DFT results

## Cl4Na2Ni (I4_1/amd), spins ferromagnetic
HSE results
magnetization M: 0.29 Bohr magnetons per atom

## NiWO4 (P2/c)
mBJ results
magnetization M: 0.33 Bohr magnetons per atom

## FeCo3PtNi3 (P4mm)
BLYP results
magnetization M: 1.26 Bohr magnetons per atom

## TiCrN2 (P3m1)
GGA-PBEsol results
magnetization M: 0.52 Bohr magnetons per atom

## Cu2SeSO8 (Amm2)
PBEsol+U results
magnetization M: 0.17 Bohr magnetons per atom

## ScBiMn2O6 (R3)
GGA-PBE results
magnetization M: 0.80 Bohr magnetons per atom

## Eu2Si5Sr2Zn3 (P-6m2)
PBE+U results
magnetization M: 1.18 Bohr magnetons per atom

## Fe3Pt3ScTa (P-4m2), +2% biaxial strain in the (001) plane, other dimensions held
AM05 results
magnetization M: 0.71 Bohr magnetons per atom

## α-chromia, +1% biaxial strain in the (0001) plane, other dimensions held
PBEsol+U results
magnetization M: 0.00 Bohr magnetons per atom

## titanium(III) oxyfluoride (R-3m), -1% biaxial strain in the (0001) plane
AM05 results
magnetization M: 0.33 Bohr magnetons per atom

## Co4PdPt3 (Pmmm)
LDA results
magnetization M: 1.06 Bohr magnetons per atom

## Ni2In (P63/mmc), on the lattice of Cu2In
GGA-PBE results
magnetization M: 0.00 Bohr magnetons per atom

## inverse Heusler Mn2RuSi (F-43m)
r²SCAN results
magnetization M: 1.91 Bohr magnetons per atom

## NbWV2S8 (P-6m2), spins ferromagnetic
LDA results
magnetization M: 0.00 Bohr magnetons per atom

## iron arsenide (P6_3/mmc)
GGA-PBE results
magnetization M: 0.44 Bohr magnetons per atom

## Li3FeAs2O8 (C2/c)
PBE+U results
magnetization M: 0.36 Bohr magnetons per atom

## RbVMnO6 (Imma)
vdW-DF-C09 results
magnetization M: 0.11 Bohr magnetons per atom

## LiFeNb2O6 (Pmm2), at 8 GPa
WC results
magnetization M: 0.32 Bohr magnetons per atom

## Fe3AlH (Pm-3m)
GGA-PBE results
magnetization M: 1.22 Bohr magnetons per atom

## V2GeO4F2 (Pnma)
r²SCAN results
magnetization M: 0.44 Bohr magnetons per atom

## CaEu (P4/mmm)
GGA-PBE results
remark: not the ground state
magnetization M: 3.77 Bohr magnetons per atom

## BaO6Ru2Sr (Fm-3m)
LDA results
magnetization M: 0.19 Bohr magnetons per atom

## As4Fe3Na4Zn (Pmm2)
GGA-PBE results
magnetization M: 0.66 Bohr magnetons per atom

## Cu3Fe3Sb2 (P-4m2)
r²SCAN results
magnetization M: 1.07 Bohr magnetons per atom

## AlBi2FeO6 (Pmm2)
r2SCAN+rVV10 results
remark: not the ground state
magnetization M: 0.50 Bohr magnetons per atom

## CoRuTaTi (P4mm), +1% biaxial strain in the (110) plane
GGA-PBE results
magnetization M: 0.40 Bohr magnetons per atom

## O6SbSr2V (P4/mmm)
GGA-PBE results
magnetization M: 0.15 Bohr magnetons per atom

## CoCuNi (P3m1), -3% uniaxial strain along [1-100]
GGA-PBE results
magnetization M: 0.72 Bohr magnetons per atom

## Ni4Pd3 (R3m), spins alternating (11-20) planes
GGA-PBEsol results
magnetization M: 0.00 Bohr magnetons per atom

## CdMgNi4O8 (I-4m2)
GGA-PBE results
magnetization M: 0.28 Bohr magnetons per atom

## CaRuO2Se (P4/mmm), at 15 GPa
GGA-PBEsol results
remark: doubtful
magnetization M: 0.00 Bohr magnetons per atom

## Co4InTl (P-6m2), at 6 GPa
AM05 results
magnetization M: 0.62 Bohr magnetons per atom